| Compound | Symmetry | Case | Functional | Remark | Electron effective mass m* [mₑ] | measured |
|---|---|---|---|---|---|---|
| LaYNb2O8 | I-4 | - | RPBE | doubtful | 3.45 | - |
| tetragonal iron trigallide | P4$_{2}$/mnm | on the lattice of OsGa3 | vdW-DF-cx | doubtful | 1.60 | - |
| tetragonal WSO$_{6}$ | P4mm | - | PBE | doubtful | 0.55 | - |
| orthorhombic Y$_{3}$In$_{5}$N$_{8}$ | Cmm2 | -1.2% biaxial strain in the (001) plane | PBE | - | 0.18 | - |
| Sc3YIn2N6 | C2/m | - | LDA | - | 0.29 | - |
| YAlO3 | R32 | - | LDA | - | 0.46 | - |
| β-Si3N4 | P63/m | -0.75% uniaxial strain along [0001] | GFN1-xTB (tight binding) | - | 1.23 | Si3N4 (amorphous): electron mass = 0.5 m_e (film, approximate value) |
| tetragonal ordered GeZr$_{0.5}$Ti$_{0.5}$O$_{3}$ | P4/mmm | - | r²SCAN | - | 0.28 | - |
| trigonal ordered Mg$_{0.125}$Zn$_{0.875}$O | P3m1 | -3% biaxial strain in the (0001) plane, other dimensions held | PBEsol | - | 0.18 | - |
| ZrHf3O8 | Pmm2 | - | PBE | doubtful | 0.83 | - |
| RbAsF6 | R-3 | -0.8% uniaxial strain along [0001] | PBE | - | 1.09 | - |
| wurtzite magnesia | P6$_{3}$mc | +2% biaxial strain in the (11-20) plane | PBEsol | - | 0.33 | - |
| rhombohedral AuAsSSe | R3m | at 3 GPa | PBEsol+D3 | - | 0.20 | - |
| trigonal TiSnS$_{2}$Se$_{2}$ | P3m1 | - | r²SCAN | - | 0.69 | - |
| triclinic Li$_{2}$BiAsF$_{12}$ | P-1 | +1% uniaxial strain along [001], other dimensions held | PBE | - | 2.01 | - |
| trigonal CdMnTe$_{2}$ | P3m1 | - | r²SCAN+rVV10 | not the ground state | 0.10 | - |
| monoclinic La$_{4}$YLuO$_{9}$ | Cm | +0.5% biaxial strain in the (100) plane | PBEsol | - | 1.35 | - |
| Sb2S3 | - | sheet, +2% uniaxial strain in its plane, at right angles to a shortest lattice vector | r²SCAN | - | 0.22 | - |
| ZrTiO4 | P21/m | at 5 GPa | PBE | - | 1.07 | - |
| antifluorite potassium selenide | - | - | PBE | - | 0.32 | - |
| Ba2PSbO6 | Fm-3m | - | PBEsol | - | 0.39 | - |
| rhombohedral Sc$_{2}$BiAlO$_{6}$ | R3 | on the lattice of Sc2InAlO6 | RPBE | - | 0.84 | - |
| orthorhombic tantalum(V) oxide | Cmmm | - | AM05 | doubtful | 0.40 | - |
| monoclinic MgCd$_{4}$ZnTe$_{6}$ | Cm | -0.5% biaxial strain in the (001) plane | r²SCAN | - | 0.11 | - |